According to DFT-LDA, a (11-20)-oriented ordered MgSe0.25Te0.75 surface (#156) (slab thickness = 11.3 Å) (remark: doubtful: it includes the strain energy of another functional's geometry) has a surface energy of 0.43 J/m2. According to PET-OMat-S+D3(BJ) (machine-learned potential), a neutral vacant K site (Va_K) (site 1 of 3) in K6Si2O7 (#14) (pure-element reservoirs, 30-atom supercell) has a formation energy of 3.20 eV.